Computed values

Calculations on LaMo2SiGeC (P4mm, No. 99) with HISS yield an electronic DOS in a window of about ±0.2 eV centered on the Fermi energy of 0.259 states/eV per atom. With BEEF-vdW, we obtain for Zr5Zn2Al (I4/mmm, No. 139) an electronic DOS in a window of about ±0.2 eV centered on the Fermi energy of 0.920 states/eV per atom. Calculations on Ir3Pd5 (P4/mmm, No. 123) with hybrid DFT (HSE06) yield an electronic DOS in a window of about ±0.2 eV centered on the Fermi energy of 0.899 states/eV per atom. Calculations on NiCuAl2 (P4/mmm, No. 123) (under biaxial strain of +2% in the (001) plane) with DFT (PBEsol) yield an electronic DOS in a window of about ±0.2 eV centered on the Fermi energy of 0.244 states/eV per atom, a mean carrier speed at the Fermi energy of 9.042 10⁵ m/s and a strain energy of 4.522 meV atom⁻¹. Calculations on Nb3Ru (Pm-3n, No. 223) (+0.5% strain applied along the [111] axis) with DFT (r2SCAN) yield an electronic DOS in a window of about ±0.2 eV centered on the Fermi energy of 0.668 states/eV per atom, a strain energy of 0.213 meV atom⁻¹ and a uniaxial stress (tension positive) of 0.801 GPa. Calculations on ZrS (P63/mmc) with DFT (PBEsol) yield an electronic DOS in a window of about ±0.2 eV centered on the Fermi energy of 0.386 states/eV per atom, a mean carrier speed at the Fermi energy of 4.029 10⁵ m/s, a G_Hill of 91.19 GPa, a Hill Young's modulus E_H of 228.4 GPa, an energy relative to the P4/nmm phase of -127.1 meV atom⁻¹ and a ν_H of 0.252. Calculations on TaAsTe (P4/nmm) with WC yield an electronic DOS in a window of about ±0.2 eV centered on the Fermi energy of 0.630 states/eV per atom. With DFT (r2SCAN), we obtain for Ba3TaS6 (C2/m, No. 12) an electronic DOS in a window of about ±0.2 eV centered on the Fermi energy of 1.156 states/eV per atom.